Simulation summary

BaCuO2(O2) (space group P-1)
functional: r2SCAN+U
remark: without scattering by spins
lattice thermal conductivity along a at 300 K by the Boltzmann equation in r2SCAN+U: 2.57 W/(m K)
lattice thermal conductivity along b at 300 K by the Boltzmann equation in r2SCAN+U: 2.76 W/(m K)
lattice thermal conductivity along c at 300 K by the Boltzmann equation in r2SCAN+U: 2.38 W/(m K)
lattice thermal conductivity in its best direction at 300 K by the Boltzmann equation in r2SCAN+U: 3.28 W/(m K)
mean lattice thermal conductivity with one isotope of each element at 300 K by the Boltzmann equation in r2SCAN+U: 2.66 W/(m K)

delafossite LuAgO<sub>2</sub>
functional: BSE on r2SCAN
linear dichroism of the O K edge: 3.098 Mb
depth of the O K edge's first peak under the conduction band by the Bethe-Salpeter equation: 0.8 eV

NaBi<sub>5</sub>Ta<sub>4</sub>O<sub>18</sub> (space group Cm)
functional: r2SCAN meta-GGA
bulk modulus: 76 GPa

GaBr (space group Cmcm)
functional: G0W0 from r2SCAN
electrons' onset of fast impact ionisation by G0W0: 5.51 eV
theoretical band gap by G0W0, as the ionisation rates use it: 2.21 eV
holes' onset of fast impact ionisation by G0W0: 5.4 eV
lifetime of electrons 15 eV above the conduction bottom by G0W0: 0.47 fs

NaCa3MgFeSi4O14 (space group P1, no. 1)
functional: r2SCAN meta-GGA
depth of absorption at 30.4 nm by TDDFT: 19.0 nm
depth of absorption at 58.4 nm by TDDFT: 9.3 nm
reflectance at 30.4 nm by TDDFT: 1.16 %
reflectance at 58.4 nm by TDDFT: 7.4 %

Pd3PtIn4 (space group Im-3m)
functional: r2SCAN meta-GGA
logarithmic mean energy of the phonons that couple: 6.3 meV
London penetration depth without defects in r2SCAN: 35 nm
coherence length without defects in r2SCAN: 518 nm
spread of the superconducting gap over the Fermi surface in r2SCAN: 85 %
product of λ and the phonons' mean square energy in r2SCAN: 50 meV²

In2Nb3Se4S2 (space group P-6m2), (0001) surface
functional: r2SCAN+rVV10
work function: 5.74 eV

Dy<sub>5</sub>Mg<sub>2</sub> (space group I4/mmm)
functional: r2SCAN meta-GGA
volume: 29.3 Å³ per atom

Zr<sub>2</sub>Co<sub>6</sub>B (space group Fm-3m)
functional: r2SCAN meta-GGA
volume: 11.8 Å³ per atom

NiRh<sub>2</sub>Zn<sub>3</sub> (space group P-3m1)
functional: r2SCAN meta-GGA
density: 9.98 g/cm³
energy above competing phases: 0 meV/atom
cohesive energy: 3.72 eV/atom
states at Fermi level: 0.40 per eV per atom

kesterite Ag2ZnGeS4 (space group I-4)
functional: HSE06 hybrid DFT
theoretical least direct gap: 2.16 eV
experiment: Ag2ZnGeS4 (tetragonal, I-42m): band gap 2.5 eV

KLiSi<sub>2</sub>O<sub>5</sub> (space group P2<sub>1</sub>)
functional: HSE06 hybrid DFT
theoretical band gap: 6.64 eV

Ta3O2 (space group Aem2)
functional: r2SCAN+rVV10
transmittance of daylight through a film 10 nm thick: 22 %
plasmonic quality −ε1/ε2 at 1064 nm: 0.00
reflectance at 1064 nm: 48 %
contrast of the reflectance between polarisations at 1064 nm: 1 points

Bi<sub>2</sub>CdO<sub>2</sub>Se<sub>2</sub> (space group P-4m2)
functional: r2SCAN+rVV10
shear modulus: 27 GPa
Young's modulus: 72 GPa

AcGaO<sub>3</sub> (space group Pm-3m)
functional: G0W0 from r2SCAN (with r2SCAN's spin-orbit coupling added)
theoretical least direct gap by G0W0 with spin-orbit coupling: 5.57 eV
theoretical excess of the least direct gap over the band gap by G0W0 with spin-orbit coupling: 0.00 eV

Sr<sub>2</sub>RuN<sub>2</sub> (space group I4/mmm)
functional: r2SCAN meta-GGA
density: 5.26 g/cm³
energy above competing phases: 61 meV/atom
cohesive energy: 4.50 eV/atom
states at Fermi level: 0.12 per eV per atom

K<sub>2</sub>SrTi<sub>10</sub>O<sub>22</sub>(1 1 1) slab (space group Cm)
functional: r2SCAN meta-GGA
surface energy: 0.99 J/m²

NiAs<sub>2</sub>O<sub>6</sub> (space group P-31m)
functional: r2SCAN+U
free path beyond which half of the heat is carried at 300 K by the Boltzmann equation in r2SCAN+U: 59.6 nm
share of the heat-carrying phonons' scattering that is by four-phonon collisions at 300 K by the Boltzmann equation in r2SCAN+U: 4.1 %

Re<sub>12</sub>Os<sub>17</sub> (space group I-43m)
functional: r2SCAN meta-GGA
theoretical band gap: 0.00 eV

NbV<sub>2</sub>O<sub>7</sub> (space group Pa-3)
functional: r2SCAN meta-GGA
density: 3.05 g/cm³
energy above competing phases: 34 meV/atom
cohesive energy: 6.23 eV/atom
states at Fermi level: 0.36 per eV per atom

Cs<sub>2</sub>AgCd (space group R3m)
functional: phonons alone in r2SCAN, at 300 K
remark: relaxed again to a c axis 8% longer than its try's
mean free path of electrons at 300 K in r2SCAN, with any correction for spin-orbit coupling: 10.4 nm
phonon-limited resistivity at 300 K in r2SCAN, with any correction for spin-orbit coupling: 30.56 μΩ cm

ZnMnCr4S8 (space group F-43m), start: r²SCAN
functional: spin-polarised G0W0 from r2SCAN
margin from the conduction edge up to the lowest empty d level by G0W0 from r2SCAN: 0.00 eV

spinel CdRh<sub>2</sub>O<sub>4</sub>(2 1 1) slab
functional: r2SCAN meta-GGA
surface energy: 1.84 J/m²

Sc<sub>2</sub>SnSe (space group R-3m)
functional: r2SCAN meta-GGA
formation energy: -1.22 eV per atom

Bi<sub>3</sub>InS<sub>6</sub> (space group R3m)
functional: strained cells' stresses (r2SCAN+rVV10)
longitudinal modulus, as AMSET was given it: 58 GPa

Pu<sub>6</sub>In<sub>2</sub>C (space group Fm-3m)
functional: r2SCAN meta-GGA
net magnetic moment: 3.81 μB per atom

SrGeTeO<sub>6</sub> (space group P312)
functional: HSE06 hybrid DFT
lattice thermal conductivity in its best direction at 300 K by the Boltzmann equation in HSE06: 12.45 W/(m K)

LiSrN (space group P42/mmc)
functional: r2SCAN+rVV10
volume: 17.9 Å³ per atom

Dy<sub>2</sub>Se<sub>2</sub>S (space group Pnma)
functional: r2SCAN+rVV10
remark: 4f levels left out
theoretical band gap: 0.80 eV

SrFeTeO<sub>6</sub> (space group C2)
functional: r2SCAN+U
remark: the magnetic order is undecided
net magnetic moment: 0.44 μB per atom

Sc3Ti5N8 (space group R-3m)
functional: r2SCAN meta-GGA
density: 5.01 g/cm³
energy above competing phases: 8 meV/atom
cohesive energy: 6.63 eV/atom
states at Fermi level: 0.36 per eV per atom

InAlO2 (space group Ima2)
functional: r2SCAN+rVV10
density: 5.16 g/cm³
energy above competing phases: 217 meV/atom
cohesive energy: 5.31 eV/atom